Simulation summary

compound & space group & method & N(E$_F$) including spin-orbit coupling [per eV per atom] \\
\hline
Ba$_4$CaSb$_3$O$_{12}$ & Im$\bar{3}$m & r2SCAN meta-GGA & 0.10 \\